Compound; Symmetry; System; Theory; Remark; Result
Zr4CN3; C2/m; -; r2SCAN; -; electronic density of states near the Fermi level (within about 0.4 eV) 0.279 states/eV per atom
Ru2PS2Br; P2_1; selenium incorporated on the bromine sublattice (Se_Br), 1 out of 4; LDA; doubtful; electronic density of states near the Fermi level (within about 0.4 eV) 0.277 states/eV per atom
TiLiO2; I4_1/amd; lead incorporated on the lithium sublattice (Pb_Li), 12.5% Pb-doped; PBE; -; electronic density of states near the Fermi level (within about 0.4 eV) 0.415 states/eV per atom
ordered W0.75Mo0.25Te2; Pm; antimony incorporated on the tellurium sublattice (Sb_Te) (site 8 of 8), 1 out of 16; PBE+D3(BJ); -; electronic density of states near the Fermi level (within about 0.4 eV) 0.306 states/eV per atom
tetragonal FeZr2; -; neutral iron interstitial (Fe_i), 24 atoms per supercell; LAK; -; electronic density of states near the Fermi level (within about 0.4 eV) 0.817 states/eV per atom
Co3Ti3Ge2Si; P3; antimony incorporated on the germanium sublattice (Sb_Ge) (next to 3 Co and 6 Ti), 1 out of 6; r2SCAN; -; electronic density of states near the Fermi level (within about 0.4 eV) 0.690 states/eV per atom
W3Ta; Fm-3m; neutral missing tungsten atom (V_W) (next to 4 Ta and 4 W), 32 atoms per supercell; PBE; -; electronic density of states near the Fermi level (within about 0.4 eV) 0.524 states/eV per atom
Al2Ga2N2AsP; Pm; -; PBE; -; "electronic density of states near the Fermi level (within about 0.4 eV) 0.110 states/eV per atom; ΔH_mix relative to GaAlNP (R3m) and GaAlNAs (R3m) 5.155 meV per atom"
SnGe; F-43m; Ga substituting for Sn, 1 in 16; LDA; doubtful; electronic density of states near the Fermi level (within about 0.4 eV) 0.118 states/eV per atom
AlIn; P4/mmm; -; PBE; -; electronic density of states near the Fermi level (within about 0.4 eV) 0.444 states/eV per atom
ReMoS3Te; P3m1; neutral rhenium interstitial (Re_i), 24 atoms per supercell; PBE+D3(BJ); -; electronic density of states near the Fermi level (within about 0.4 eV) 0.253 states/eV per atom
HfTiCN; R3m; oxygen incorporated on the nitrogen sublattice (O_N), 14.3% O-doped; PBEsol; -; electronic density of states near the Fermi level (within about 0.4 eV) 0.297 states/eV per atom
ordered TaS0.5Se1.5; P3m1; bromine incorporated on the selenium sublattice (Br_Se) (site 3 of 3), 1 out of 12; r²SCAN+D3(BJ); -; electronic density of states near the Fermi level (within about 0.4 eV) 0.508 states/eV per atom
ordered Hf0.75Zr0.25STe; Cm; -; PBE; -; electronic density of states near the Fermi level (within about 0.4 eV) 0.204 states/eV per atom
ordered Hf0.75Zr0.25NbN2; P-6m2; boron incorporated on the nitrogen sublattice (B_N) (next to 3 Hf and 3 Nb), 1 out of 16; r²SCAN+D3(BJ); -; electronic density of states near the Fermi level (within about 0.4 eV) 0.357 states/eV per atom
Chevrel-phase TlMo6Se8; -; bromine incorporated on the selenium sublattice (Br_Se) (3-fold site), 1 out of 16; LDA; -; electronic density of states near the Fermi level (within about 0.4 eV) 0.480 states/eV per atom
CuAl2; P-3m1; -; PBEsol; -; electronic density of states near the Fermi level (within about 0.4 eV) 0.272 states/eV per atom
SnInCuO4; Imma; neutral indium-on-copper antisite (In_Cu), 28 atoms per supercell; LDA; -; "electronic density of states near the Fermi level (within about 0.4 eV) 0.199 states/eV per atom; total magnetic moment per cell 0.000 Bohr magnetons; max. atomic spin moment m_s 0.000 Bohr magnetons"
zirconium nitride; P-3m1; sulfur incorporated on the nitrogen sublattice (S_N), 1 out of 18; optB88-vdW; -; electronic density of states near the Fermi level (within about 0.4 eV) 0.402 states/eV per atom
LaLi5Si4; P4/m; -; PBE; doubtful; electronic density of states near the Fermi level (within about 0.4 eV) 0.365 states/eV per atom
AgAl; P-6m2; -; PBE; -; electronic density of states near the Fermi level (within about 0.4 eV) 0.257 states/eV per atom
CrTi3N4; P4/mmm; carbon incorporated on the nitrogen sublattice (C_N) (next to 6 Ti), 1 out of 16; r2SCAN; -; "electronic density of states near the Fermi level (within about 0.4 eV) 0.353 states/eV per atom; degree of spin polarisation around E_F 1.10 %; total magnetic moment per cell 10.49 Bohr magnetons; max. atomic spin moment m_s 2.700 Bohr magnetons"
Ni2CaAs2; I4/mmm; -; LDA; -; electronic density of states near the Fermi level (within about 0.4 eV) 0.560 states/eV per atom
HfMo2; Fd-3m; Nb substituting for Hf, 1 in 8; r2SCAN; -; electronic density of states near the Fermi level (within about 0.4 eV) 0.515 states/eV per atom
LaIrIn5; P4/mmm; neutral La vacancy, 28-atom cell; PBE; -; electronic density of states near the Fermi level (within about 0.4 eV) 0.426 states/eV per atom
RuZrSrBaO6; F-43m; -; PBE; -; "electronic density of states near the Fermi level (within about 0.4 eV) 0.284 states/eV per atom; degree of spin polarisation around E_F -61.98 %; max. atomic spin moment m_s 1.368 Bohr magnetons"
ordered Hf0.5Ti0.5N; Pmmn; -; PBEsol; -; electronic density of states near the Fermi level (within about 0.4 eV) 0.351 states/eV per atom
VWMo2S8; Pmm2; -; r²SCAN+D3(BJ); -; "electronic density of states near the Fermi level (within about 0.4 eV) 0.226 states/eV per atom; ΔH_mix relative to W3VS8 (Pmm2) and Mo3VS8 (Pmm2) -0.559 meV per atom"
CoAgSi4; R-3m; -; PBE; -; electronic density of states near the Fermi level (within about 0.4 eV) 0.415 states/eV per atom
ordered Ge0.5Si4.5C; P1; -; r²SCAN+SOC; -; electronic density of states near the Fermi level (within about 0.4 eV) 0.088 states/eV per atom
SbVS4; P-6m2; Hf substituting for V, 1 in 4; LDA; -; "electronic density of states near the Fermi level (within about 0.4 eV) 0.555 states/eV per atom; degree of spin polarisation around E_F -2.13 %; total magnetic moment per cell 2.571 Bohr magnetons; max. atomic spin moment m_s 0.773 Bohr magnetons"
ordered Ga0.5Al0.5; Pm; -; r2SCAN; -; electronic density of states near the Fermi level (within about 0.4 eV) 0.352 states/eV per atom